Crystal, Method, Remark, Result
gas-phase reaction LiH → Li + H, PBE0-D3(BJ), not checked against measurements, bond-breaking enthalpy at 298 K 216.2 kJ/mol; molar reaction entropy Δ_rS_m at 298 K and 1 bar 83 J/(mol K)
gas-phase reaction ReO3(OiPr) → ReO3 + OiPr, r²SCAN-D4//PBE0-D3(BJ), not checked against measurements, bond-breaking enthalpy at 298 K 416.3 kJ/mol